## ThAsSe in P4/nmm
r²SCAN results
theoretical density: 8.75 g cm⁻³
energy relative to the most stable decomposition products: 13 meV atom⁻¹
cohesion energy: 5.42 eV atom⁻¹
D(E_F): 0.32 per eV per atom

## Na₆MgCH₄Cl₈ in F4̄3m
r²SCAN results
theoretical density: 2.02 g cm⁻³
energy relative to the most stable decomposition products: 42 meV atom⁻¹
cohesion energy: 3.39 eV atom⁻¹

## PtSi₃P₂ in P1
r2SCAN+rVV10 results
theoretical density: 5.54 g cm⁻³
energy relative to the most stable decomposition products: -59 meV atom⁻¹
cohesion energy: 5.07 eV atom⁻¹

## ordered Hf₀.₅Ti₀.₅B in P2₁/m
r²SCAN results
theoretical density: 8.72 g cm⁻³
energy relative to the most stable decomposition products: 55 meV atom⁻¹
cohesion energy: 6.65 eV atom⁻¹
D(E_F): 0.45 per eV per atom

## K₂CdI₂F₂ in I4/mmm
optB86b-vdW results
theoretical density: 4.31 g cm⁻³
energy relative to the most stable decomposition products: -5 meV atom⁻¹

## CsNaPbF6 in F-43m
r²SCAN results
theoretical density: 4.59 g cm⁻³
energy relative to the most stable decomposition products: 30 meV atom⁻¹
cohesion energy: 3.68 eV atom⁻¹

## KCu2BeS3 in Pmm2
r²SCAN results
theoretical density: 3.60 g cm⁻³
energy relative to the most stable decomposition products: 133 meV atom⁻¹
cohesion energy: 3.76 eV atom⁻¹
D(E_F): 0.44 per eV per atom

## NiAuAl₄ in I4₁/amd
r²SCAN results
theoretical density: 6.08 g cm⁻³
energy relative to the most stable decomposition products: 37 meV atom⁻¹
cohesion energy: 4.21 eV atom⁻¹
D(E_F): 0.39 per eV per atom

## K₂TiS₃ in Cmcm
r2SCAN+rVV10 results
theoretical density: 2.37 g cm⁻³
energy relative to the most stable decomposition products: -36 meV atom⁻¹
cohesion energy: 4.27 eV atom⁻¹

## BiSbBr2 in C2/m
r2SCAN+rVV10 results
theoretical density: 6.02 g cm⁻³
energy relative to the most stable decomposition products: 28 meV atom⁻¹
cohesion energy: 2.59 eV atom⁻¹

## KLiBeF₄ in R3
r2SCAN+rVV10 results
theoretical density: 2.22 g cm⁻³
energy relative to the most stable decomposition products: 28 meV atom⁻¹
cohesion energy: 4.76 eV atom⁻¹

## Sr₂AgAuGe₂ in P6̄m2
GGA-PBE results
theoretical density: 6.59 g cm⁻³
energy relative to the most stable decomposition products: 9 meV atom⁻¹
cohesion energy: 3.25 eV atom⁻¹
D(E_F): 0.79 per eV per atom

## SrBeSiO₄ in R3
r²SCAN results
theoretical density: 3.56 g cm⁻³
energy relative to the most stable decomposition products: 22 meV atom⁻¹
cohesion energy: 6.25 eV atom⁻¹

## Ba9H4F14 in I4mm
r²SCAN results
theoretical density: 4.62 g cm⁻³
energy relative to the most stable decomposition products: 9 meV atom⁻¹
cohesion energy: 4.87 eV atom⁻¹

## RaRuCl₆ in R3̄m
r2SCAN+rVV10 results
theoretical density: 4.35 g cm⁻³
energy relative to the most stable decomposition products: 15 meV atom⁻¹
cohesion energy: 3.62 eV atom⁻¹

## Ti₃AlN in P6₃/mmc
GGA-PBE results
theoretical density: 4.31 g cm⁻³
energy relative to the most stable decomposition products: 101 meV atom⁻¹
cohesion energy: 5.80 eV atom⁻¹
D(E_F): 0.86 per eV per atom

## CsSnSb in P2₁2₁2₁
r2SCAN+rVV10 results
theoretical density: 4.61 g cm⁻³
cohesion energy: 2.75 eV atom⁻¹

## MgPdAl₂ in Cmcm, spin-unpolarized
r²SCAN results
theoretical density: 4.46 g cm⁻³
D(E_F): 0.283 per eV per atom

## alpha-copper gallium oxide
r²SCAN results
theoretical density: 6.30 g cm⁻³
energy relative to the most stable decomposition products: -16 meV atom⁻¹
cohesion energy: 4.61 eV atom⁻¹
experimental value: density 6.034 g/cm³ (X-ray)

## LaRhP in P6₃/mmc
GGA-PBE results
theoretical density: 7.27 g cm⁻³
energy relative to the most stable decomposition products: 21 meV atom⁻¹
cohesion energy: 5.73 eV atom⁻¹
D(E_F): 0.89 per eV per atom

## Li₂MgTiO₄ in I4̄
r²SCAN results
theoretical density: 2.75 g cm⁻³
energy relative to the most stable decomposition products: 74 meV atom⁻¹

## SrPdTl₂ in Cmcm
r2SCAN+rVV10 results
theoretical density: 9.93 g cm⁻³
energy relative to the most stable decomposition products: -29 meV atom⁻¹
cohesion energy: 3.27 eV atom⁻¹
D(E_F): 0.50 per eV per atom

## Ru₂Os₆B₁₀H in P3̄m1
r²SCAN results
theoretical density: 13.43 g cm⁻³
cohesion energy: 6.84 eV atom⁻¹
D(E_F): 0.233 per eV per atom

## Mo₅Re₃ in Im3̄m
r²SCAN results
theoretical density: 14.07 g cm⁻³
energy relative to the most stable decomposition products: 52 meV atom⁻¹
cohesion energy: 6.31 eV atom⁻¹
D(E_F): 0.83 per eV per atom